Calculations on WMoVC3 [P-6] with hybrid DFT (HSE06) yield a heat of formation of -0.16 eV/atom.
Calculations on Ba₂Y₂O₅ [C2/m, No. 12] (-4.5% uniaxial strain along [100]) with DFT-PBEsol yield a cell volume per atom of 16.6 Å³ per atom.